Calculations on a neutral Ca-on-Ag antisite in CaAgZn4 (space group F-43m) (24-atom supercell, referenced to the pure elements) with LDA+SOC (remark: doubtful) yield a formation energy of -0.42 eV.

With DFT-PBEsol, we obtain for the neutral Nb vacancy in lacunar spinel Nb4GaS8 (26-atom supercell, referenced to the pure elements) a formation energy of 3.89 eV.

With DFT-PBEsol, we obtain for the neutral Si vacancy (site 1 of 2) in ordered Sn0.6Si0.4 (space group Imma) (30-site supercell, μ_Sn at the Sn-rich limit) (remark: doubtful: a label or description may not fit the structure that was computed) a formation energy of 0.66 eV.

With PET-MAD-S 1.6 (machine-learned potential), we obtain for the neutral Ta vacancy (site 2 of 2) in TiTa2Nb3C3 (space group R3) (36-atom supercell, referenced to the pure elements) a formation energy of 4.76 eV.

Calculations on neutral interstitial He in CaAg5In (space group I-4m2) (28-atom supercell, referenced to the pure elements) with GAM (remark: doubtful: it includes the strain energy of another functional's geometry) yield a formation energy of 1.81 eV.

With r2SCAN+SOC, we obtain for the neutral Sb vacancy in BaCaSb (space group P4/nmm) (24-atom supercell, referenced to the pure elements) (remark: doubtful: it includes the strain energy of another functional's geometry) a formation energy of 3.92 eV.

Calculations on the neutral S vacancy in SnPt2SSe5 (space group P3m1) (36-atom supercell, referenced to the pure elements) with SCAN+rVV10 (remark: doubtful: it includes the strain energy of another functional's geometry) yield a formation energy of 2.30 eV.

Calculations on the neutral As vacancy (site 4 of 4) in InGa4NAs4 (space group R3m) (40-atom supercell, referenced to the pure elements) with r2SCAN+D4 (remark: doubtful: it includes the strain energy of another functional's geometry) yield a formation energy of 3.38 eV.

With PET-OMat-S (machine-learned potential), we obtain for the neutral B vacancy in BaPd4B (space group Pnma) (24-atom supercell, referenced to the pure elements) a formation energy of 1.30 eV.

Calculations on the neutral Ti vacancy (site 2 of 2) in Hf3Ti4TaN8 (space group R-3m) (32-atom supercell, referenced to the pure elements) with DFT-PBEsol yield a formation energy of 3.18 eV.

With DFT-PBEsol, we obtain for a neutral H interstitial in SrZnB2O5 (space group C2) (27-atom cell, from the pure elements) a formation energy of 2.39 eV.

With DFT-HSE06, we obtain for a neutral Au-on-Sn antisite (site 3 of 3) in AuCu6Sn5 (space group P-6m2) (36-atom cell, from the pure elements) (remark: doubtful: it includes the strain energy of another functional's geometry) a formation energy of 0.40 eV.

Calculations on the neutral Rh vacancy in Y5Rh2Pt (space group Fmmm) (32-atom supercell, referenced to the pure elements) with DFT-PBEsol yield a formation energy of 2.27 eV.

Calculations on a neutral N vacancy (site 3 of 3) in HfZr3N2 (space group Cmmm) (24-atom cell, from the pure elements) with DFT-HSE06 (remark: doubtful: it includes the strain energy of another functional's geometry) yield a formation energy of 4.09 eV.

With DFT-r2SCAN, we obtain for a neutral Sn vacancy (next to 3 Mg and 6 Yb) in YbMgSn (space group P31m) (27-atom cell, from the pure elements) a formation energy of 3.15 eV.

Calculations on neutral interstitial C in Sc3O (space group P63/mcm) (24-site supercell, μ_Sc at the Sc-rich limit) with DFT (LDA) (remark: doubtful: it includes the strain energy of another functional's geometry) yield a formation energy of -1.57 eV.